First-principles data

Q: What does r2SCAN meta-GGA give for AgMnTeO6 (P-31c)?
A: The heat of formation is -1.2 eV per atom.

Task: estimate the r²SCAN + SOC result for HoP5 (P21/m) (remark: The undoped crystal's own electrons and holes change the coefficient by 10 μV/K or more up to 10¹⁹ per cm³ at 600 K and up to 10²⁰ at 900 K, and the second set's often at heavier doping and lower temperature too. Those values, of which some even have their sign reversed, hang on the gap, and on giving electrons and holes the same relaxation time. r2SCAN usually makes a gap too narrow. In the DFT code and without spin-orbit coupling, HSE06 gives these bands a gap of 0.67 eV).
Answer: undoped electrical conductivity over relaxation time along the best-conducting direction at 300 K 0.0053 ×10¹⁸ per Ω m s, undoped electrical conductivity over relaxation time along the best-conducting direction at 600 K 0.28 ×10¹⁸ per Ω m s, undoped electrical conductivity over relaxation time along the best-conducting direction at 900 K 1.4 ×10¹⁸ per Ω m s, second-highest principal conductivity over scattering time at 300 K without doping 0.0036 ×10¹⁸ per Ω m s, second-highest principal conductivity over scattering time at 600 K without doping 0.18 ×10¹⁸ per Ω m s and second-highest principal conductivity over scattering time at 900 K without doping 0.84 ×10¹⁸ per Ω m s